Crystal; Space group; Case; Theory; Remark; Result
V2CN; P-3m1, No. 164; spins alternating (10-10) planes; DFT-PBEsol; -; "density of states within about 0.4 eV of the Fermi level 0.736 states/eV per atom; largest spin moment on one atom 0.000 μB; energy relative to the ferromagnetic start 1.87 meV per V atom"
GeSiC; Imm2; -1% biaxial strain in the (001) plane; DFT-PBEsol; -; theoretical band gap 0.00 eV
Mo2S2SeTe; P3m1; -; PBE+D3(BJ); -; theoretical band gap 0.33 eV
Ni4Pt3; C2/m, No. 12; spins alternating (010) planes; DFT-r2SCAN; doubtful: it includes the strain energy of another functional's geometry; energy relative to the ferromagnetic start 91.13 meV per Ni atom